Calculated properties

[HSE06-D3(BJ)//r2SCAN+rVV10] hydroxylated anatase TiO2(001), with 4.7 terminal OH per nm², etch step *Ti + *OH + HCl(g) → *Ti-Cl + H2O(g) (HCl turning OH into H2O), 1.28 nm² cell (remark: not checked against measurements; a better way to the gas may need less): overall barrier (largest rise from any state to a later one, desorption included) = 1.89 eV